First-principles data

With DFT-r2SCAN, we obtain for Pd3Bi [I4/mmm] a shortest Pd–Bi bond length of 2.90 Å and a minimum Pd–Pd interatomic distance of 2.90 Å.
With DFT-r2SCAN, we obtain for Sr2AgOsO6 [P-1] a shortest Os–O bond length of 1.86 Å, a shortest Ag–O bond length of 2.22 Å and a shortest Sr–O bond length of 2.49 Å.
Calculations on CuAu5Bi4 [I4] with DFT-r2SCAN yield a shortest Cu–Au bond length of 2.65 Å and a shortest Au–Bi bond length of 2.93 Å.
Calculations on Ca2YPt9 [R-3m] with DFT-r2SCAN yield a minimum Pt–Pt interatomic distance of 2.65 Å, a shortest Ca–Pt bond length of 3.08 Å and a shortest Y–Pt bond length of 3.09 Å.
With DFT-r2SCAN, we obtain for Li7NpS6 [R3] a shortest Li–S bond length of 2.39 Å and a shortest Np–S bond length of 2.61 Å.
Calculations on NdHg2 [P6/mmm] with DFT-r2SCAN yield a minimum Hg–Hg interatomic distance of 2.86 Å and a shortest Nd–Hg bond length of 3.37 Å.
With r²SCAN+rVV10, we obtain for BaHgBr6 [P2/m] a minimum Br–Br interatomic distance of 2.43 Å, a shortest Hg–Br bond length of 2.58 Å and a shortest Ba–Br bond length of 3.27 Å.
Calculations on Sr2Pt4AuAs3 [P-4m2] with DFT-r2SCAN yield a shortest Pt–As bond length of 2.41 Å, a shortest Pt–Au bond length of 2.64 Å and a shortest Sr–Au bond length of 3.33 Å.
Calculations on HfSnSi2O7 [C2] with DFT-r2SCAN yield a shortest Si–O bond length of 1.63 Å, a shortest Hf–O bond length of 2.04 Å and a shortest Sn–O bond length of 2.24 Å.
Calculations on anticotunnite magnesium germanide with DFT-r2SCAN yield a shortest Mg–Ge bond length of 2.65 Å.
Calculations on Cs2CePm2Se6 [C2/m] with r²SCAN+rVV10 yield a shortest Ce–Se bond length of 2.86 Å, a shortest Pm–Se bond length of 2.94 Å and a shortest Cs–Se bond length of 3.61 Å.
With DFT-r2SCAN, we obtain for SrScAsH2 [Cmcm] a shortest Sc–H bond length of 2.04 Å, a shortest Sr–H bond length of 2.52 Å and a shortest Sc–As bond length of 2.72 Å.
Calculations on Rb2YPuSe4 [P2/m] with r²SCAN+rVV10 yield a shortest Y–Se bond length of 2.88 Å, a shortest Pu–Se bond length of 2.93 Å and a shortest Rb–Se bond length of 3.39 Å.
Calculations on Ca2LaMg3 [P4/mmm] with DFT-r2SCAN yield a shortest Ca–Mg bond length of 3.43 Å and a shortest La–Mg bond length of 3.48 Å.
With r²SCAN+rVV10, we obtain for In2NbBr4Cl2 [C2/m] a shortest Nb–Cl bond length of 2.36 Å, a shortest Nb–Br bond length of 2.60 Å and a shortest In–Br bond length of 3.32 Å.
Calculations on Fr2SnSeS2 [C2/m] with r²SCAN+rVV10 yield a shortest Sn–S bond length of 2.34 Å, a shortest Sn–Se bond length of 2.47 Å and a shortest Fr–S bond length of 3.46 Å.